{"formula": "bare TiN(100)", "case": "reaction MoO2Cl2 → MoO2Cl* + Cl* at a full inhibitor layer of 1,2-ethanedithiol (bound by ethanedithiol → C2H5S2* + ½ H2; 3.4 per nm²), 1.78 nm² cell, gas at 10 Pa", "xc": "transition-state theory on r2SCAN+rVV10", "remark": "not checked against measurements; from a constrained structure, not a true saddle; the inhibitors move aside, over an unknown barrier; the product can fall back, so it assumes a further step that takes 1 s; the reference layer relaxed to a lower form; with estimated vibrations", "base-10 logarithm of the per-site net rate in s⁻¹ at 250 °C, assuming no competing reactions": -6.2, "base-10 logarithm of the per-site net rate in s⁻¹ at 400 °C, assuming no competing reactions": -4.6, "base-10 logarithm of the per-site net rate in s⁻¹ at 550 °C, assuming no competing reactions": -5.1}
{"formula": "amorphous SiO2 film surface with an areal OH density of 4.1/nm²", "case": "reaction O-[C3H9Si]* + AlH3(NMe3) → O-AlH2(NMe3)* + [C3H9Si]H (AlH3(NMe3) = trihydrido(trimethylamine)aluminium) at a full inhibitor layer of (dimethylamino)trimethylsilane (bound by SiMe3(NMe2) + H* → SiC3H9* + C2H7N; 2.8 per nm²), surface cell area 1.45 nm²", "xc": "ωB97M-V//r2SCAN+rVV10", "remark": "not checked against measurements; one patch of a glass that a learned potential made; the slab has a lower form", "apparent barrier (transition state vs. separated reactants) [eV]": 0.51, "activation barrier from the adsorbed state [eV]": 1.02, "reaction energy with the products still adsorbed, referenced to the separated reactants [eV]": -0.64, "ΔE_r for non-interacting reactants going to non-interacting products [eV]": -0.48}
{"formula": "AlN(0001), with NH2 on three in four of the top Al atoms and NH3 on the rest, carrying the product of RuCpEt(CO)2 → Ru(C5H5)Et(CO)* + CO", "case": "reaction Ru(C5H5)Et(CO)* + H2 → RuH(C5H5)(CO)* + C2H6, surface cell area 1.00 nm²", "xc": "r2SCAN+rVV10", "remark": "not checked against measurements; the polar slab has an unscreened field; the precursor's own reaction is doubtful", "ΔE_r for non-interacting reactants going to non-interacting products [eV]": -0.95}
{"formula": "W(110) surface covered by half a monolayer of oxygen on triply coordinated sites in a (2×1) pattern", "case": "reaction [C2H6N]* + HfCl4 → Cl* + [C2H6N]HfCl3* at a full inhibitor layer of (dimethylamino)trimethylsilane (bound by SiMe3(NMe2) → SiC3H9* + C2H6N*; 1.2 per nm²), surface cell area 1.70 nm²", "xc": "r2SCAN+rVV10", "remark": "an unconfirmed saddle; other bonds change too", "QTAIM charge of the reacting W atom at the transition state [e]": 0.58, "QTAIM charge of the reacting N atom at the transition state [e]": -1.15, "QTAIM charge of the reacting Hf atom at the transition state [e]": 2.49, "QTAIM charge of the reacting Cl atom at the transition state [e]": -0.64}
{"formula": "amorphous Si3N4 with 4.3×10¹⁴ cm⁻² NH2 and 4.3×10¹⁴ cm⁻² NH", "case": "reaction [C8H18O3P]* + Mo(CO)6 → [C8H18O3P]Mo(CO)5* + CO at a full inhibitor layer of octylphosphonic acid (bound by OctPO3H2 + NH2* → PC8H18O3* + NH3; 4.3 per nm²), less one molecule per cell,, surface cell area 1.16 nm²", "xc": "ωB97M-V//r2SCAN+rVV10", "remark": "not checked against measurements; its edge-sharing tetrahedra may be unusually reactive; one patch of a glass that a learned potential made; the reference layer relaxed to a lower form; the slab has a lower form", "apparent barrier (transition state vs. separated reactants) [eV]": 1.22, "activation barrier from the adsorbed state [eV]": 1.76, "reaction energy with the products still adsorbed, referenced to the separated reactants [eV]": 0.42, "ΔE_r for non-interacting reactants going to non-interacting products [eV]": 0.43}
{"formula": "amorphous HfO2 film surface with an areal OH density of 6.7/nm²", "case": "(cyclopentadienyl)tris(dimethylamido)hafnium adsorbed on a full inhibitor layer of trimethoxy(phenyl)silane (bound by SiPh(OMe)3 + H* → SiC8H11O2* + CH4O; 2.5 per nm²), A = 1.19 nm², P = 10 Pa", "xc": "transition-state theory on HSE06-D3(BJ)//r2SCAN+rVV10", "remark": "not checked against measurements; one patch of a glass that a learned potential made; with estimated vibrations", "log10 of the equilibrium fractional coverage by the intact molecule at 250 °C, ignoring reactions": -8.0}
{"formula": "amorphous Si2N2O (1.7 NH2/nm², 3.4 OH/nm², 3.4 NH/nm²)", "case": "reaction O-H* + Ru(EtCp)2 → O-Ru(EtCp)* + EtCpH (Ru(EtCp)2 = bis(ethylcyclopentadienyl)ruthenium) at a full inhibitor layer of (dimethylamino)trimethylsilane (bound by SiMe3(NMe2) + H* → SiC3H9* + C2H7N; 2.5 per nm²), A = 1.18 nm², P = 10 Pa", "xc": "transition-state theory on rev-vdW-DF2//r2SCAN+rVV10", "remark": "not checked against measurements; from a constrained structure, not a true saddle; its edge-sharing tetrahedra may be unusually reactive; one patch of a glass that a learned potential made; the slab has a lower form; with estimated vibrations", "log10 of the forward rate constant from the adsorbed state (s⁻¹) at 250 °C": -34.9}
{"formula": "H-covered Si0.5Ge0.5(100)-(2×1) in which both atoms of every dimer carry one H each", "case": "reaction Ge-H* + Si3H8 → Ge-SiH(SiH3)2* + H2, surface cell area 1.22 nm²", "xc": "r2SCAN+rVV10", "remark": "not checked against measurements; one random arrangement of the alloy", "reaction energy with the products still adsorbed, referenced to the separated reactants [eV]": -0.66, "ΔE_r for non-interacting reactants going to non-interacting products [eV]": -0.60, "desorption energy of the gaseous by-product [eV]": 0.06}
{"formula": "Ge(100)-(2×1), with one H on each dimer atom", "case": "reaction Ge-H* + PH2(tBu) → Ge-PH(tBu)* + H2 (PH2(tBu) = (tert-butyl)phosphine), 1.28 nm² cell, gas at 10 Pa", "xc": "transition-state theory on optB88-vdW//r2SCAN+rVV10", "remark": "r2SCAN+rVV10 missed its lab check on sticking probabilities; with estimated vibrations", "base-10 logarithm of the per-site net rate in s⁻¹ at 150 °C, assuming no competing reactions": -16.1, "base-10 logarithm of the per-site net rate in s⁻¹ at 250 °C, assuming no competing reactions": -13.0, "base-10 logarithm of the per-site net rate in s⁻¹ at 350 °C, assuming no competing reactions": -10.9, "base-10 logarithm of the per-site net rate in s⁻¹ at 450 °C, assuming no competing reactions": -9.4}
{"formula": "bare Ru(10-10)", "case": "MoCl5 adsorbed on a full inhibitor layer of (dimethylamino)trimethylsilane (bound by SiMe3(NMe2) → SiC5H14N* + ½ H2; 2.2 per nm²), 0.92 nm² cell", "xc": "r2SCAN+rVV10", "remark": "not checked against measurements; r2SCAN+rVV10's magnetism here may be an artefact", "molecular adsorption energy (negative if bound) [eV]": -5.54}
{"formula": "amorphous TiO2 with an OH density of 4.1 nm⁻² and an adsorbed O-Mo(CO)3(cht·H)* left by O-H* + Mo(cht)(CO)3", "case": "reaction Mo(CO)3(cht·H)* + H2 → MoH(CO)3(cht·H)* + H* (with that H on an atom that held the fragment), surface cell area 1.46 nm²", "xc": "optB88-vdW//r2SCAN+rVV10", "remark": "not checked against measurements; a higher saddle may lie on the way; one patch of a glass that a learned potential made", "activation barrier from the adsorbed state [eV]": 1.13, "apparent barrier (transition state vs. separated reactants) [eV]": 1.01}
{"formula": "amorphous WO3 with an OH density of 4.1 nm⁻², as a model of native W oxide", "case": "reaction MoCl5 → MoCl4* + Cl* at a full inhibitor layer of acetic acid (bound by AcOH + OH* → C2H3O2* + H2O; 3.4 per nm²), A = 1.46 nm², P = 10 Pa", "xc": "transition-state theory on rev-vdW-DF2//r2SCAN+rVV10", "remark": "not checked against measurements; one patch of a glass that a learned potential made; the product can fall back, so it assumes a further step that takes 1 s; with estimated vibrations", "base-10 logarithm of the per-site net rate in s⁻¹ at 250 °C, assuming no competing reactions": -3.0, "base-10 logarithm of the per-site net rate in s⁻¹ at 400 °C, assuming no competing reactions": -5.3, "base-10 logarithm of the per-site net rate in s⁻¹ at 550 °C, assuming no competing reactions": -6.8}
{"formula": "amorphous RuO2 film on Ru(0001) bearing 3.8 OH/nm² (model of the native oxide on Ru)", "case": "reaction Ru(EtCp)2 → C14H17Ru* + H* (by C-H scission; Ru(EtCp)2 = bis(ethylcyclopentadienyl)ruthenium) at a full inhibitor layer of butylphosphonic acid (bound by BuPO3H2 + OH* → PC4H10O3* + H2O; 3.8 per nm²), less one molecule per cell,, surface cell area 1.57 nm²", "xc": "r2SCAN+rVV10", "remark": "an unconfirmed saddle; one patch of a glass that a learned potential made; the reference layer relaxed to a lower form", "QTAIM charge of the reacting Ru atom at the transition state [e]": 1.21, "QTAIM charge of the reacting O atom at the transition state [e]": -1.16, "QTAIM charge of the reacting C atom at the transition state [e]": -0.25, "QTAIM charge of the reacting H atom at the transition state [e]": 0.60}
{"formula": "bare Cu(111)", "case": "reaction [C2H4S2]H* + Ru(EtCp)2 → [C2H4S2]Ru(EtCp)* + EtCpH (Ru(EtCp)2 = bis(ethylcyclopentadienyl)ruthenium) at a full inhibitor layer of 1,2-ethanedithiol (bound by ethanedithiol → C2H5S2* + ½ H2; 6.1 per nm²), 1.48 nm² cell, gas at 10 Pa", "xc": "transition-state theory on rev-vdW-DF2//r2SCAN+rVV10", "remark": "not checked against measurements; with estimated vibrations", "base-10 logarithm of the per-site net rate in s⁻¹ at 150 °C, assuming no competing reactions": -11.2, "base-10 logarithm of the per-site net rate in s⁻¹ at 250 °C, assuming no competing reactions": -9.2, "base-10 logarithm of the per-site net rate in s⁻¹ at 350 °C, assuming no competing reactions": -7.7}
{"formula": "bare TiN(100) surface relative to an amorphous Si3N4 surface with NH2 and NH densities of 4.3 and 4.3 nm⁻²", "case": "initial uptake of tris(cyclopentadienyl)lanthanum with no inhibitor, precursor pressure of 10 Pa", "xc": "transition-state theory on rev-vdW-DF2//r2SCAN+rVV10 (no better than guessing on published processes)", "remark": "this method missed its lab check on sticking probabilities; first steps on ideal surfaces, not a film's selectivity; one patch of a glass that a learned potential made; the limits are for a further step that takes 1 s or no time; the slab has a lower form; this approach missed its lab check on selectivity; uptake on TiN(100) may be too high", "lower limit of lg(r_TiN(100)/r_Si3N4) at 150 °C": -6.1, "lower limit of lg(r_TiN(100)/r_Si3N4) at 250 °C": -5.1, "lower limit of lg(r_TiN(100)/r_Si3N4) at 350 °C": -4.2, "log10 of the TiN(100)/Si3N4 uptake rate ratio, upper limit, at 150 °C": 0.2, "log10 of the TiN(100)/Si3N4 uptake rate ratio, upper limit, at 250 °C": 0.8, "log10 of the TiN(100)/Si3N4 uptake rate ratio, upper limit, at 350 °C": 1.1}
{"formula": "pristine Mo(110)", "case": "reaction [C8H17O3P]H* + MoCl5 → [C8H17O3P]MoCl4* + HCl at a full inhibitor layer of octylphosphonic acid (bound by OctPO3H2 → PC8H18O3* + ½ H2; 5.9 per nm²), less one molecule per cell,, A = 1.54 nm², P = 10 Pa", "xc": "transition-state theory on rev-vdW-DF2//r2SCAN+rVV10", "remark": "not checked against measurements; a higher saddle may lie on the way; each molecule is taken to wait as the bound ion; from a constrained structure, not a true saddle; the adsorbed precursor is ionized, so this holds only at about one per cell; the reference layer relaxed to a lower form; with estimated vibrations", "Arrhenius activation energy of the reaction from the adsorbed state at 400 °C [eV]": 1.63, "log10 of the forward rate constant from the adsorbed state (s⁻¹) at 400 °C": -0.2}
{"formula": "bare C54-TiSi2(001)", "case": "reaction C4H7O* → C3H7* + CO* at a full inhibitor layer of butanal (bound by butanal → C4H7O* + H*; 3.8 per nm²), 1.57 nm² cell", "xc": "transition-state theory on optB88-vdW//r2SCAN+rVV10", "remark": "r2SCAN+rVV10 missed its lab check on layers' densities and losses; the products may lie far above their lowest places; the slab has a lower form; with estimated vibrations", "decadic logarithm of the reverse reaction rate constant, k in s⁻¹, at 250 °C": 10.4}
{"formula": "amorphous Al2O3 film surface with an areal OH density of 7.2/nm²", "case": "reaction O-H* + ZnEt2 → O-ZnEt* + C2H6 (ZnEt2 = diethylzinc) at a full inhibitor layer of (dimethylamino)trimethylsilane (bound by SiMe3(NMe2) + H* → SiC3H9* + C2H7N; 2.7 per nm²), less one molecule per cell,, A = 1.11 nm², P = 10 Pa", "xc": "transition-state theory on r2SCAN+rVV10", "remark": "not checked against measurements; one patch of a glass that a learned potential made; the slab has a lower form; with estimated vibrations", "Arrhenius activation energy of the reaction from the adsorbed state at 250 °C [eV]": 0.42, "lg(A/s⁻¹) for the forward reaction of the adsorbed reactant, T = 250 °C": 13.2, "log10 of the forward rate constant from the adsorbed state (s⁻¹) at 250 °C": 9.1, "decadic logarithm of the reverse reaction rate constant, k in s⁻¹, at 250 °C": -4.9, "E_a,des of the gaseous product at 250 °C (Arrhenius) [eV]": 0.30, "base-10 logarithm of the Arrhenius A factor for release of the gaseous product from the surface, in s⁻¹, at 250 °C": 14.9}
{"formula": "amorphous MoO3 with 4.1 OH per nm² (a model of molybdenum's native oxide)", "case": "reaction O-H* + HfCl4 → O-HfCl3* + HCl at a full inhibitor layer of pyridine (bound by pyridine → C5H4N* + H*; 2.0 per nm²), 1.46 nm² cell", "xc": "rev-vdW-DF2//r2SCAN+rVV10", "remark": "not checked against measurements; one patch of a glass that a learned potential made", "ΔE_r for non-interacting reactants going to non-interacting products [eV]": -1.12}
{"formula": "GaN(0001) fully covered by OH and H2O in a 3:1 ratio, one per top Ga site", "case": "reaction O-H* + Ru(EtCp)2 → O-Ru(EtCp)* + EtCpH (Ru(EtCp)2 = bis(ethylcyclopentadienyl)ruthenium), surface cell area 1.05 nm²", "xc": "r2SCAN+rVV10", "remark": "not checked against measurements; the polar slab has an unscreened field; the slab has a lower form", "reaction energy with the products still adsorbed, referenced to the separated reactants [eV]": 0.76, "ΔE_r for non-interacting reactants going to non-interacting products [eV]": 0.72}
{"formula": "Si(100)-2×1 fully covered by H–Si–Si–NH2 dimers with the same orientation along the row", "case": "reaction Si-H* + Hf(MeCp)2Me(OMe) → Si-Hf(MeCp)2(OMe)* + CH4 (Hf(MeCp)2Me(OMe) = methoxo(methyl)bis(methylcyclopentadienyl)hafnium), surface cell area 1.18 nm²", "xc": "ωB97M-V//r2SCAN+rVV10", "remark": "not checked against measurements", "ΔE_r for non-interacting reactants going to non-interacting products [eV]": -0.80, "ΔE_rxn (separated reactants → separated products, surface annealed) [eV]": -1.00}